DFT results

Compound, System, Functional, Remark, Core-level Si 2p binding-energy shift (relative to the mean line inside the Si without the defect) [eV]
SiO2-covered Si(001) (model #2), Si atom (bonded to 4 Si at 2.35 to 2.51 Å; 4.2 Å from the defect's centre; 6.7 Å into the Si from the interface) at interstitial H (charge -1; 9.1 Å into the Si from the interface) in a stack, HSE06 ΔSCF, atoms' shifts narrowly missed their lab check; one small model of the interface; the frozen core made Si's shifts 12% too large in test molecules, -0.81